Simulation summary

crystal & symmetry & functional & remark & formation energy [eV/atom] \\
\hline
KIn2ClBr2 & I4/mmm & DFT (r2SCAN) & - & -1.3 \\
In$_2$B$_2$P$_3$As & R3m & DFT (LDA) & - & 0.2 \\
Sr2Pb & Fm-3m & DFT (r2SCAN) & - & -0.7 \\
CoCu$_2$ & P$\bar{6}$2m & AM05 & doubtful: it includes the strain energy of another functional's geometry & 0.3 \\
Ti2PtAu & Cmmm & hybrid DFT (HSE06) & doubtful: it includes the strain energy of another functional's geometry & -0.6 \\
MoPtZn & P4mm & DFT (r2SCAN) & - & -0.2 \\
KIrTe$_2$ & P$\bar{3}$m1 & r²SCAN+D3(BJ)-ATM & - & -0.7 \\
Zr$_2$TiS$_2$Se$_4$ & P3m1 & r²SCAN+D3(BJ) & - & -1.6 \\
Y$_2$Ni$_2$Te & P$\bar{6}$m2 & DFT (LDA) & - & -0.8 \\
Sr2PdH4 & I4/mmm & MACE-MPA-0 (machine-learned potential) & - & -0.6 \\
NbZn$_3$Pt$_4$ & I4/mmm & PET-OMat-S (machine-learned potential) & - & -0.4 \\
Pd$_3$Ag$_2$AuO$_6$ & P2/m & SevenNet-0 (machine-learned potential) & - & -0.3 \\
SnSi6C & Pm & PET-MAD-S 1.6 (machine-learned potential) & - & 0.3 \\
RbKLiTiOF$_5$ & Imm2 & SevenNet-l3i5 (machine-learned potential) & - & -3.1 \\
GeP$_2$ & Pa$\bar{3}$ & DFT (LDA) & - & 0.0 \\
Rh4GaAl3 & P4/mmm & hybrid DFT (HSE06) & doubtful: it includes the strain energy of another functional's geometry & -1.3 \\